Simulation summary

Calculations on VAg3 intermetallic in Pm-3m, No. 221 with DFT (LDA) yield a mean atomic volume of 16 Å³/atom.
Calculations on CsIBr in C2/m (C2/m order with 50% unlike pairs) with DFT-PBEsol yield a mean atomic volume of 49 Å³/atom.